DFT results

Within r2SCAN meta-GGA, Mg3CdO4 (space group Imm2) is found to have a lowest optical phonon at the zone centre (negative if imaginary) of 127.0 cm⁻¹.